We ran ωB97M-V/SMD//B3LYP-D4 on the second transition state in the aqueous cleavage of the Si-O bond of Si(OH)3-OC2H5 (a cluster model of deposited SiO2) by OH⁻ (3 further explicit waters, etchant at 1 mol/L, associative path; at this point: Si-O breaks) and found that its Si-O Wiberg bond order (bond to the leaving group) is 0.19, its intrinsic atomic orbital charge on the central Si is 1.90 e and its intrinsic atomic orbital charge on the leaving O is -0.73 e.

When the CH₄/CoAl(110) adsorption system (Al/Co-terminated, 4.4 AlCl/nm² preadsorbed) (lateral cell area: 0.91 nm²) is calculated with rev-vdW-DF2 (remark: the program warned about an electronic state), the net Bader charge on the adsorbate is -0.03 e, the work function change on adsorption is -0.08 eV and the highest harmonic wavenumber of the adsorbate is 3066 cm-1.

When a substitutional Br impurity at the O site in B-tantalum(V) oxide (4e Wyckoff site, 2 Ta neighbours, mean distance 1.91 Å) is calculated with DD-RSH-CAM (remark: a further charge may be stable; this method missed its lab check), the highest stable charge is 7 e.

We ran r²SCAN+rVV10 on a surface Ta atom (bonded to 5 N, and to O of the adsorbate; 0.6 Å below the adsorbate-free surface's top heavy atom; one of 2 alike) beside intact adsorbed EtCOOH on clean, distorted cubic TaN(100) surface (adsorbed at an areal density of 0.65/nm²) (remark: the thin slab distorts; the surface is metastable, as it has a lower form; at best metastable, as a reacted form is lower) and found that its shortest bond length Ta-N is 2.21 Å, its longest bond length Ta-N is 2.31 Å and its bond length Ta-O (to the adsorbate) is 2.25 Å.

We ran LC-ωPBE-D3(BJ)/SMD//B3LYP-D4 on Si–O scission in Si(OH)₃-OH(aq) by F⁻(aq) (microsolvated by 4 extra waters, 1 mol/L etchant, associative route) (remark: this method missed its lab check; the change with temperature is unreliable) and found that its log10 of the Eyring rate per bond in s⁻¹ (80 °C, 1 mol/L of etchant) is -0.8.

We ran DD-PBE0 on HSE06 geometries on Pd on Si's site in 4H-SiC [P63mc] (4H polytype, charge -1, spin 3/2, on the hexagonal site of Si, about C3v symmetry, nucleus: Pd with 4 C at 2.08 to 2.09 Å, part of the defect and with the most spin) (remark: transition-metal guests' couplings missed their lab check; the orbital term is left out, and may be large) and found that its axial ¹⁰⁵Pd hyperfine coupling b (A∥ = a + 2b) is 0.47 MHz.

We ran PBEsol on r²SCAN geometries on a substitutional Y impurity at the Ru site in ruthenium monoaluminide [Pm3̄m] (remark: not checked against measurements) and found that its solution energy (against bulk Y and bulk Ru) is 1.55 eV.

When Ga on Ge's site at the 90° Shockley partial in Ge [Fd-3m] (Burgers vector 1/6⟨112⟩, line along ⟨110⟩, glide plane (111), core structure: glide set, with the single-period reconstruction, one defect per 16.1 Å of line) is calculated with HSE06 on r²SCAN geometries (remark: the same calculation in r2SCAN missed its lab check in Si; an electronic state is unsure), the binding energy to the dislocation (positive if they attract, charge -1) is 0.25 eV.